Calculated properties

Crystal & System & Functional & Remark & Highest occupied level of the slab's upper half (relative to vacuum) [eV] & Lowest unoccupied level of the slab's upper half (relative to vacuum) [eV] \\
\hline
Cl adsorbed on clean Ge(100)-p(2×2) with tilted dimers, 9.4 atoms/nm² & 1.28 nm² slab cell & r2SCAN+rVV10 & a rebuilt layer, which a real surface needn't reach; this method missed its lab check on level shifts & -6.57 & -5.35 \\
hydroxylated α-Al2O3(1-102), with 4.1 terminal OH and 4.1 bridging OH per nm², after replacing 5.8 OH per nm² by Br & 1.22 nm² slab cell & HSE06//r2SCAN+rVV10 & a rebuilt layer, which a real surface needn't reach; the starting surface has a lower form & -7.84 & -2.59 \\
initially bare α-MoO$_{3}$(010) slab carrying 5.4 adsorbed HCl per nm² & 1.29 nm² slab cell & r2SCAN+rVV10 & a rebuilt layer, which a real surface needn't reach; the slab may be too thin & -8.46 & -6.47 \\
initially clean monoclinic WO$_{3}$(001) with 1.8 O per nm² each replaced by 2 Cl & 1.08 nm² slab cell & HSE06//r2SCAN+rVV10 & - & -8.79 & -6.53 \\
H-terminated Si(111) (one H per top Si atom) with 5.2 HF per nm² adsorbed & 1.15 nm² slab cell & HSE06//r2SCAN+rVV10 & a rebuilt layer, which a real surface needn't reach; r2SCAN+rVV10 missed its lab check on level shifts & -6.21 & -4.31 \\
S-covered 4H-SiC(11$\bar{2}$0) (bare starting surface, 0.9 S nm⁻²) & 1.07 nm² slab cell & r2SCAN+rVV10 & this method missed its lab check on level shifts & -5.64 & -4.64 \\
restructured, hydroxylated tetragonal-phase SrTiO$_{3}$(001) slab, SrO-terminated, with OH bridging pairs of Sr and lattice OH, 3.3 OH per square nanometre swapped for Br & 1.21 nm² slab cell & HSE06//r2SCAN+rVV10 & - & -8.28 & -4.78 \\
initially bare GaN(10-10), after replacing 2 N by 3 O at 3.0 places per nm² & 0.99 nm² slab cell & HSE06//r2SCAN+rVV10 & - & -7.84 & -5.04 \\
AlN(0001), with OH on three in four of the top Al atoms and H2O on the rest, after adsorbing 2.0 HF per nm² & 1.00 nm² cell & r2SCAN+rVV10 & a rebuilt layer, which a real surface needn't reach; the polar slab has an unscreened field; the starting surface has a lower form & -7.53 & -2.53 \\
initially bare Si0.5Ge0.5(100), with buckled dimers (p(2×2)), after adsorbing 9.8 Br per nm² & 1.23 nm² cell & r2SCAN+rVV10 & a rebuilt layer, which a real surface needn't reach; one random arrangement of the alloy; this method missed its lab check on level shifts & -5.64 & -4.66 \\
bare (110) surface of rutile GeO$_{2}$ & 1.07 nm² slab cell & r2SCAN+rVV10 & sensitive to the slab's thickness & -8.28 & -5.98 \\